Computed values

1. La2TeF4 (No. 166): r²SCAN+U bulk modulus 91 GPa
2. Hf-Ni-Bi compound HfNiBi (No. 216): r2SCAN calculated density 12.35 g cm⁻³, energy above the lowest-energy combination of other phases 158 meV atom⁻¹, cohesive energy 4.67 eV per atom, total density of states (TDOS) at EF 0.56 per eV per atom
3. chromium(III) fluoride (No. 194): PBE ΔEf -2.57 eV per atom; vs experiment: CrF3 (R-3c): formation enthalpy = -2.884 eV/atom (298 K)
4. Y3Ni2RhGa3 (P-62m), no spin: r2SCAN ΔEf -0.70 eV per atom
5. Sc2Ir3Si2 (R-3m): the learned potential PET-MAD, at its own relaxed structure and not DFT's MLIP-optimized volume 17.56 A^3/atom, formation energy from geometry optimization with a machine learning interatomic potential alone -0.673 eV per atom, ML-potential energy above competing phases at the potential's own optimised structure 466 meV atom⁻¹
6. picotpaulite (Fe2TlS3): r2SCAN degree of spin polarisation of a current flowing in the best direction 0.0 %, maximal altermagnetic spin-splitting energy 0.00 eV, average altermagnetic spin splitting 0.000 eV, altermagnetic (AM) stabilisation energy ΔE = min(E_non-AM) − min(EAM) -1.0 meV per magnetic atom
7. OsSi2 (C2/m): r2SCAN mean atomic volume 14.1 A^3/atom
8. Ba3TiTc2O9 (barium titanium technetium oxide) (No. 123): r2SCAN calculated density 6.82 g cm⁻³, energy above the lowest-energy combination of other phases -1 meV atom⁻¹, cohesive energy 6.01 eV per atom
9. CoNa2GeO4 (No. 7): r2SCAN (remark: the magnetic order is undecided) maximum local magnetic moment 2.43 μB, volume magnetization μ0M 0.33 T, energy change from FM to the most stable non-FM ordering 0.0 meV per magnetic atom; vs experiment: CoNa2GeO4 (phase not stated): ordered moment = 3 μB (for Co, 1.2 K)
10. osmium tetrachloride (No. 65): r²SCAN+rVV10 ΔEf -0.68 eV per atom; vs experiment: OsCl4 (phase not stated): formation enthalpy = -60.9 kcal/mol (298 K)
11. Cr11WO18 (chromium tungsten oxide) (No. 143): r²SCAN+U mean atomic volume 9.9 A^3/atom
12. ZrIrP (zirconium iridium phosphide) (No. 62): r2SCAN ΔEf -1.26 eV per atom
13. Bi2SeSF2 (P4/nmm): DD-r²SCANH with spin-orbit coupling excess of the smallest direct bandgap over the fundamental bandgap at the DD-r2SCANH level 0.12 eV
14. Cs2KTlBr6 (cesium potassium thallium bromide) (No. 225): HSE06 under pressure (with r²SCAN+rVV10's cells and pressures) derivative of the HSE06 energy gap with respect to ln V -2.05 eV, derivative of the minimum direct HSE06 bandgap with respect to ln V -2.05 eV
15. LaCuGe (lanthanum copper germanide) (No. 194): PBE mean atomic volume 22.2 A^3/atom
16. CaReO3 (R-3c): r²SCAN linear response, mean field mean-field Néel temperature T_N from linear-response theory 1187 K
17. Eu8Cl15F (P21/m): r²SCAN+U, with Eu²⁺ and U = 5 eV energy position of the first unoccupied 4f state from r²SCAN+U 12.2 eV, position of the highest occupied 4f level (r2SCAN+U) 1.7 eV
18. KLi2NbO4 (Ama2): PBEsol, at 300 K with vibrations atomic volume at 300 K with phonon contributions (PBEsol) 14.43 A^3/atom
19. Rh-Zn compound RhZn2 (No. 62): r2SCAN total density of states (TDOS) at EF 0.316 per eV per atom
20. FeAl2O4 (I41/amd): r2SCAN maximum local magnetic moment 3.24 μB, volume magnetization μ0M 0.00 T, energy change from FM to the most stable non-FM ordering -24.6 meV per magnetic atom
21. ErP (Fm-3m): r2SCAN (remark: 4f moments left out) magnetization M 0.00 μB/atom
22. RbFeO2 (P41212), transition: Néel: r²SCAN+U fit to orders θCW (fit to energies of magnetic configurations) -1435 K, spin-wave bandwidth from exchange constants fitted to magnetic orderings 137 meV, spin-wave velocity (total-energy mapping) 42.7 km s⁻¹
23. Fe2NiSi2 (iron nickel silicide) (No. 12): r2SCAN mean atomic volume 10.8 A^3/atom
24. Ag2AlBS4 (P2221): an optimally tuned hybrid (PBE-based) tuned SR EXX fraction 26.8 %, Wannier function spread (tuning orbital) 2.05 Å²
25. NaLaTe2 (sodium lanthanum telluride) (No. 227): PBE ΔEf -1.41 eV per atom
26. NaHf2VF11 (C2/m): PBE maximum local magnetic moment 2.23 μB, volume magnetization μ0M 0.00 T, energy change from FM to the most stable non-FM ordering -2 meV per magnetic atom
27. TaRe3 (Fm-3m): r2SCAN modulus of rigidity 137 GPa, Young's modulus (Y) 361 GPa
28. VB3O6 (C2/c): r²SCAN+U mean atomic volume 10.9 A^3/atom
29. ThPO4I (No. 14): r²SCAN+rVV10 modulus of rigidity 20 GPa, Young's modulus (Y) 48 GPa
30. V2O4·H2O (No. 42): r2SCAN magnetization M 0.00 μB/atom
31. Li7Y3Ag2P6 (P31m): HSE06 calculated Eg 0.86 eV
32. Y-Ni-Sn compound Y4NiSn8 (No. 25): r2SCAN mean atomic volume 25.0 A^3/atom